Calculated properties

Crystal  Space group  Theory  Computed minimum direct energy gap [eV]
ThCm2O5  R-3m, no. 166  HSE06  4.98